Boltzmann equation in the hybrid HSE06+D3 run on Sn3Te4 (R-3m) finished: off-diagonal share of the lattice thermal conductivity at 300 K in an HSE06 BTE calculation = 4.69 %, average phonon linewidth-to-frequency ratio at 300 K from the Boltzmann transport equation with HSE06 = 1.53 %
Boltzmann equation in the hybrid HSE06 run on Al2CaO4 (P21/m, No. 11) finished: off-diagonal share of the lattice thermal conductivity at 300 K in an HSE06 BTE calculation = 3.62 %, κ_ph anisotropy ratio (max/min, 300 K, HSE06-BTE) = 1.81, lattice thermal conductivity along the least conductive direction at 300 K (BTE, HSE06) = 11.57 W m-1 K-1, mean relative phonon linewidth at 300 K (HSE06) = 1.1 %, HSE06-BTE ⟨κ_l⟩ at 300 K = 15.97 W m-1 K-1
Boltzmann equation in the hybrid HSE06 run on Sc2GeTe4 (C2/m, No. 12) finished: off-diagonal share of the lattice thermal conductivity at 300 K in an HSE06 BTE calculation = 21.73 %, κ_ph anisotropy ratio (max/min, 300 K, HSE06-BTE) = 1.33, lattice thermal conductivity along the least conductive direction at 300 K (BTE, HSE06) = 0.79 W m-1 K-1, average phonon linewidth-to-frequency ratio at 300 K from the Boltzmann transport equation with HSE06 = 6.48 %, κ_l,avg (HSE06, T = 300 K) = 0.895 W m-1 K-1
Boltzmann equation in the hybrid HSE06 run on SiPN3 (P21, No. 4) finished: off-diagonal share of the lattice thermal conductivity at 300 K in an HSE06 BTE calculation = 0.11 %, κ_ph anisotropy ratio (max/min, 300 K, HSE06-BTE) = 1.14, lattice thermal conductivity along the least conductive direction at 300 K (BTE, HSE06) = 104.77 W m-1 K-1, average phonon linewidth-to-frequency ratio at 300 K from the Boltzmann transport equation with HSE06 = 0.33 %, κ_l,avg (HSE06, T = 300 K) = 112.2 W m-1 K-1
Boltzmann equation in the hybrid HSE06 run on AlGa2P3 (I-4m2, No. 119) finished: off-diagonal share of the lattice thermal conductivity at 300 K in an HSE06 BTE calculation = 0.15 %, κ_ph anisotropy ratio (max/min, 300 K, HSE06-BTE) = 1.37, lattice thermal conductivity along the least conductive direction at 300 K (BTE, HSE06) = 40.60 W m-1 K-1, average phonon linewidth-to-frequency ratio at 300 K from the Boltzmann transport equation with HSE06 = 0.48 %, κ_l,avg (HSE06, T = 300 K) = 50.7 W m-1 K-1
Boltzmann equation in the hybrid HSE06 run on ZnAl4As4Se (R3m) finished: off-diagonal share of the lattice thermal conductivity at 300 K in an HSE06 BTE calculation = 0.43 %, κ_ph anisotropy ratio (max/min, 300 K, HSE06-BTE) = 1.85, lattice thermal conductivity along the least conductive direction at 300 K (BTE, HSE06) = 14.91 W m-1 K-1, mean relative phonon linewidth at 300 K (HSE06) = 0.5 %, κ_l,avg (HSE06, T = 300 K) = 23.34 W m-1 K-1
Boltzmann equation in the hybrid HSE06 run on Al2BaSb2O7 (R32, No. 155) finished: off-diagonal share of the lattice thermal conductivity at 300 K in an HSE06 BTE calculation = 6.00 %, κ_ph anisotropy ratio (max/min, 300 K, HSE06-BTE) = 1.59, lowest principal lattice thermal conductivity κ_lat at T = 300 K with the HSE06 hybrid functional = 1.98 W m-1 K-1, average phonon linewidth-to-frequency ratio at 300 K from the Boltzmann transport equation with HSE06 = 2.00 %, HSE06-BTE ⟨κ_l⟩ at 300 K = 2.77 W m-1 K-1
Boltzmann equation in the hybrid HSE06 run on margarosanite (PbCa2Si3O9) finished: off-diagonal share of the lattice thermal conductivity at 300 K in an HSE06 BTE calculation = 22.73 %, κ_ph anisotropy ratio (max/min, 300 K, HSE06-BTE) = 1.46, lattice thermal conductivity along the least conductive direction at 300 K (BTE, HSE06) = 1.49 W m-1 K-1, mean relative phonon linewidth at 300 K (HSE06) = 2.6 %, κ_l,avg (HSE06, T = 300 K) = 1.72 W m-1 K-1
Boltzmann equation in the hybrid HSE06+D3 run on Sb8Te9 (R-3m, No. 166) (remark: relaxed again to a c axis 7% shorter than its try's) finished: off-diagonal share of the lattice thermal conductivity at 300 K in an HSE06 BTE calculation = 17.34 %, mean relative phonon linewidth at 300 K (HSE06) = 2.2 %
Boltzmann equation in the hybrid HSE06 run on ScNaSi2O6 pyroxene finished: off-diagonal share of the lattice thermal conductivity at 300 K in an HSE06 BTE calculation = 13.00 %, κ_ph anisotropy ratio (max/min, 300 K, HSE06-BTE) = 1.83, lattice thermal conductivity along the least conductive direction at 300 K (BTE, HSE06) = 3.53 W m-1 K-1, average phonon linewidth-to-frequency ratio at 300 K from the Boltzmann transport equation with HSE06 = 2.10 %, κ_l,avg (HSE06, T = 300 K) = 4.53 W m-1 K-1
Boltzmann equation in the hybrid HSE06 run on SrSnP2O8 (C2/c, No. 15) finished: off-diagonal share of the lattice thermal conductivity at 300 K in an HSE06 BTE calculation = 13.15 %, κ_ph anisotropy ratio (max/min, 300 K, HSE06-BTE) = 1.85, lattice thermal conductivity along the least conductive direction at 300 K (BTE, HSE06) = 1.81 W m-1 K-1, average phonon linewidth-to-frequency ratio at 300 K from the Boltzmann transport equation with HSE06 = 2.59 %, κ_l,avg (HSE06, T = 300 K) = 2.58 W m-1 K-1
Boltzmann equation in the hybrid HSE06 run on CoAsS (Pmn21, No. 31) finished: off-diagonal share of the lattice thermal conductivity at 300 K in an HSE06 BTE calculation = 0.06 %, κ_ph anisotropy ratio (max/min, 300 K, HSE06-BTE) = 1.26, lattice thermal conductivity along the least conductive direction at 300 K (BTE, HSE06) = 46.77 W m-1 K-1, average phonon linewidth-to-frequency ratio at 300 K from the Boltzmann transport equation with HSE06 = 0.18 %, κ_l,avg (HSE06, T = 300 K) = 53.1 W m-1 K-1
Boltzmann equation in the hybrid HSE06 run on Nb4Ba3O12 (Im-3m, No. 229) finished: off-diagonal share of the lattice thermal conductivity at 300 K in an HSE06 BTE calculation = 8.48 %, mean relative phonon linewidth at 300 K (HSE06) = 1.9 %
Boltzmann equation in the hybrid HSE06 run on MoIn2O6 (P42/mnm, No. 136) finished: off-diagonal share of the lattice thermal conductivity at 300 K in an HSE06 BTE calculation = 11.82 %, κ_ph anisotropy ratio (max/min, 300 K, HSE06-BTE) = 1.08, lattice thermal conductivity along the least conductive direction at 300 K (BTE, HSE06) = 5.54 W m-1 K-1, average phonon linewidth-to-frequency ratio at 300 K from the Boltzmann transport equation with HSE06 = 4.59 %, κ_l,avg (HSE06, T = 300 K) = 5.84 W m-1 K-1
Boltzmann equation in the hybrid HSE06 run on TiGd2O5 (Pnma, No. 62) finished: off-diagonal share of the lattice thermal conductivity at 300 K in an HSE06 BTE calculation = 8.78 %, average phonon linewidth-to-frequency ratio at 300 K from the Boltzmann transport equation with HSE06 = 2.37 %
Boltzmann equation in the hybrid HSE06 run on LaGaTe2 (P21/m) finished: off-diagonal share of the lattice thermal conductivity at 300 K in an HSE06 BTE calculation = 13.00 %, κ_ph anisotropy ratio (max/min, 300 K, HSE06-BTE) = 1.12, lattice thermal conductivity along the least conductive direction at 300 K (BTE, HSE06) = 1.13 W m-1 K-1, average phonon linewidth-to-frequency ratio at 300 K from the Boltzmann transport equation with HSE06 = 5.40 %, HSE06-BTE ⟨κ_l⟩ at 300 K = 1.20 W m-1 K-1, orientation-averaged phonon thermal conductivity at 300 K for a crystallite size of 20 nm, calculated with the HSE06 hybrid functional = 0.630 W m-1 K-1
Boltzmann equation in the hybrid HSE06 run on SnBa4O6 (R-3c, No. 167) finished: off-diagonal share of the lattice thermal conductivity at 300 K in an HSE06 BTE calculation = 16.73 %, κ_ph anisotropy ratio (max/min, 300 K, HSE06-BTE) = 1.50, lowest principal lattice thermal conductivity κ_lat at T = 300 K with the HSE06 hybrid functional = 1.92 W m-1 K-1, average phonon linewidth-to-frequency ratio at 300 K from the Boltzmann transport equation with HSE06 = 2.96 %, HSE06-BTE ⟨κ_l⟩ at 300 K = 2.24 W m-1 K-1
Boltzmann equation in the hybrid HSE06 run on GaMg2AsN4 (Pmn21, No. 31) finished: off-diagonal share of the lattice thermal conductivity at 300 K in an HSE06 BTE calculation = 0.34 %, κ_ph anisotropy ratio (max/min, 300 K, HSE06-BTE) = 1.48, lattice thermal conductivity along the least conductive direction at 300 K (BTE, HSE06) = 46.21 W m-1 K-1, mean relative phonon linewidth at 300 K (HSE06) = 0.5 %, κ_l,avg (HSE06, T = 300 K) = 60.42 W m-1 K-1
Boltzmann equation in the hybrid HSE06 run on cavoite (V3CaO7) finished: off-diagonal share of the lattice thermal conductivity at 300 K in an HSE06 BTE calculation = 9.07 %, average phonon linewidth-to-frequency ratio at 300 K from the Boltzmann transport equation with HSE06 = 1.54 %
Boltzmann equation in the hybrid HSE06 run on Ca3AlAs3 (Pnma) finished: off-diagonal share of the lattice thermal conductivity at 300 K in an HSE06 BTE calculation = 10.00 %, κ_ph anisotropy ratio (max/min, 300 K, HSE06-BTE) = 2.41, lattice thermal conductivity along the least conductive direction at 300 K (BTE, HSE06) = 1.45 W m-1 K-1, average phonon linewidth-to-frequency ratio at 300 K from the Boltzmann transport equation with HSE06 = 1.40 %, HSE06-BTE ⟨κ_l⟩ at 300 K = 2.21 W m-1 K-1, orientation-averaged phonon thermal conductivity at 300 K for a crystallite size of 20 nm, calculated with the HSE06 hybrid functional = 1.26 W m-1 K-1
Boltzmann equation in the hybrid HSE06 run on triclinic NdBO3 finished: off-diagonal share of the lattice thermal conductivity at 300 K in an HSE06 BTE calculation = 9.99 %, κ_ph anisotropy ratio (max/min, 300 K, HSE06-BTE) = 1.47, lattice thermal conductivity along the least conductive direction at 300 K (BTE, HSE06) = 2.85 W m-1 K-1, average phonon linewidth-to-frequency ratio at 300 K from the Boltzmann transport equation with HSE06 = 2.36 %, κ_l,avg (HSE06, T = 300 K) = 3.54 W m-1 K-1
Boltzmann equation in the hybrid HSE06 run on Al2CuAgSe4 (I-42m, No. 121) finished: off-diagonal share of the lattice thermal conductivity at 300 K in an HSE06 BTE calculation = 4.43 %, κ_ph anisotropy ratio (max/min, 300 K, HSE06-BTE) = 1.36, lattice thermal conductivity along the least conductive direction at 300 K (BTE, HSE06) = 2.21 W m-1 K-1, average phonon linewidth-to-frequency ratio at 300 K from the Boltzmann transport equation with HSE06 = 2.92 %, κ_l,avg (HSE06, T = 300 K) = 2.74 W m-1 K-1
Boltzmann equation in the hybrid HSE06 run on YTlSe4 (P4/nbm, No. 125) finished: off-diagonal share of the lattice thermal conductivity at 300 K in an HSE06 BTE calculation = 11.52 %, κ_ph anisotropy ratio (max/min, 300 K, HSE06-BTE) = 3.03, lattice thermal conductivity along the least conductive direction at 300 K (BTE, HSE06) = 0.46 W m-1 K-1, average phonon linewidth-to-frequency ratio at 300 K from the Boltzmann transport equation with HSE06 = 3.50 %, κ_l,avg (HSE06, T = 300 K) = 1.09 W m-1 K-1
Boltzmann equation in the hybrid HSE06 run on NiSb2O4 (P42/mbc) finished: off-diagonal share of the lattice thermal conductivity at 300 K in an HSE06 BTE calculation = 10.16 %, mean relative phonon linewidth at 300 K (HSE06) = 2.2 %